Simulation summary

Q: What does r2SCAN give for hexagonal Sc$_2$HfB$_6$ (space group P6/mmm, No. 191)?
A: The density is 6.15 g/cc, the energy above the lowest-energy combination of other phases is 5 meV atom⁻¹, the cohesive energy E$_c$ is 6.69 eV atom⁻¹ and the density of states at the Fermi energy is 0.24 per eV per atom.

Q: What does r2SCAN give for CsCu2Se2 (space group I4/mmm)?
A: The mean atomic volume is 24 Å³/atom.

Q: What does r2SCAN give for rhombohedral Cu$_3$AuBe$_4$ (space group R3, No. 146)?
A: The formation enthalpy is -0.1 eV atom⁻¹.

Task: estimate the PBEsol result for tetragonal VMnCo$_4$Ge$_2$ (space group P4/mmm, No. 123).
Answer: mean spin polarization of the phonon-limited electrical conductivity 100 %, maximum spin polarization of the phonon-limited current over all directions 100 %, magnitude of the mean spin polarization P of the phonon-limited conductivity 100 % and phonon-limited electrical resistivity at 300 K in the lowest-resistivity direction 70.55 μΩ·cm

Task: estimate the r2SCAN result for monoclinic BeAs$_2$ (space group C2/c, No. 15).
Answer: shear elastic modulus 59 GPa and Young's modulus 140 GPa

Q: What does r2SCAN give for a (01$\bar{1}$8)-oriented rhombohedral CaLa$_3$ZnAl$_5$Th$_4$Si$_6$O$_{10}$ surface (space group R3m, No. 160)?
A: The surface energy per unit area is 0.9 J/m2.

Task: estimate the r2SCAN result for Re2B (space group P63/mmc).
Answer: bulk modulus B 374 GPa

Q: What does r2SCAN+rVV10 give for monoclinic Cs$_2$GeSbS$_4$I (space group P2$_1$, No. 4)?
A: The formation enthalpy is -1.0 eV atom⁻¹.